First-principles data

[LDA] MgGaNO (100) surface (space group Pca21), film 14.0 angstroms in thickness: electron affinity = 3.69 eV
[HSE06] K2BaCuN6O12 (space group Fmmm), neutral N vacancy (site 2 of 3), 44-atom cell, from the pure elements (remark: doubtful: the cell isn't fully relaxed): energy of formation = 1.06 eV
[r2SCAN+D3(BJ)] In2S2Se (space group R-3m), sheet, 1 layer: cleavage energy E_cl = 0.30 J/m^2
[r2SCAN+SOC] LaTiPO (space group P4/nmm), Y atom occupying a La lattice site (YLa), 1 in every 8 substituted: density of electronic states g(E) within roughly 0.4 eV on either side of the Fermi level = 0.446 states/eV per atom
[PBEsol] Ga5Sb3Se3 (space group Pmm2): Hill shear modulus = 18.57 GPa, Hill Young's modulus E_H = 47.21 GPa, highest Γ-point phonon frequency of the simulation cell = 269.3 1/cm, polycrystalline Poisson's ratio ν (Hill average) = 0.271, longitudinal wave speed c_L in a polycrystal = 3.375 km s⁻¹, S-wave velocity of the polycrystalline material = 1.892 km s⁻¹
[PBEsol] HoCrO4 (space group I41/amd) (remark: doubtful): net magnetic moment μ = 0.50 μB per atom
[r2SCAN+D3(BJ)] CaSb2O4 (space group C2/m), nanosheet, 2 monolayers: cleavage energy E_cl = 0.35 J/m^2
[MACE-MPA-0 (machine-learned potential)] CdTe (010) surface (space group Pbca), film 9.2 angstroms in thickness: specific surface energy = 0.09 J/m^2
[SevenNet-l3i5 (machine-learned potential)] Mg7Zn (space group P3m1), neutral Mg antisite on the Zn site (MgZn), 72-site supercell, μ_Mg at the Mg-rich limit: energy of formation = 0.01 eV
[r2SCAN] Ru2O5 (space group C2/m): shortest interatomic distance d_min = 1.831 Å
[r2SCAN] CaMgZn2Al (space group I-4m2), neutral Al vacancy, 25-atom cell: density of electronic states g(E) within roughly 0.4 eV on either side of the Fermi level = 0.465 states/eV per atom
[HSE06+D3] ScSiTe3 (space group P-31m), nanosheet, 2 monolayers: ionization potential = 5.82 eV
[PBEsol] Mg5Y (10-10) surface (space group R32), film 8.0 angstroms in thickness: average nearest-neighbor distance = 3.124 Å, distance between the top and bottom atomic planes of the slab = 6.845 Å, shortest interatomic distance d_min = 3.057 Å
[PET-OMat-S+D3(BJ) (machine-learned potential)] SrCoAsO6 (space group P312), (11-20) surface, 7.3 Å film: specific surface energy = 0.85 J/m^2
[HSE06] SrCO3 (space group Imm2), Si substituting for C, 1 in 8: theoretical max. energy gap near E_F = 5.258 eV, theoretical gap between the highest occupied and lowest unoccupied levels = 5.258 eV
[r2SCAN+D3(BJ)] TiSnSe4 (space group C2/m), sheet, 2 layers: density of electronic states g(E) within roughly 0.2 eV on either side of the Fermi level = 0.211 states/eV per atom